DFT results

tetragonal NiAu3In (I4mm, tetragonal)
functional: DFT-PBEsol
volume: 16.5 Å³ per atom

BaSrY2O5 (P-1)
functional: PET-OMat-S (machine-learned potential)
volume: 17.1 Å³ per atom

orthorhombic SrBa4Se4S (Immm, orthorhombic)
functional: DFT (r2SCAN)
volume: 34.9 Å³ per atom

monoclinic CrCu5 (Cm, monoclinic)
functional: DFT-PBEsol
volume: 11.7 Å³ per atom